Calculations on SmAuPb (P6₃/mmc) with r2SCAN yield an Au–Pb nearest-neighbor distance of 2.77 Å and a Sm–Au nearest-neighbor distance of 3.37 Å.